DFT results

1. FeGe3SeSTe2 [Pm]: RPBE (remark: not the ground state) density of states within about 0.2 eV of the Fermi level 0.303 states/eV per atom, spin polarisation near the Fermi level -89.96 %, largest spin moment on one atom 3.278 μB
2. Na2VCS [P-6m2]: r²SCAN (remark: doubtful: it includes the strain energy of another functional's geometry) formation energy 0.0 eV/atom
3. InGaAl4N6 [Cm], biaxial ε_∥ = -2%, (010) plane: HSE06@PBE calculated band gap 3.6 eV
4. HfNbCN [P4/mmm]: SevenNet-l3i5 (machine-learned potential) elastic constant C44 106.3 GPa, Poisson's ratio (Hill average) 0.295, longitudinal speed of sound in a polycrystal 6.619 km/s, transverse speed of sound in a polycrystal 3.570 km/s, elastic Debye temperature 524.4 K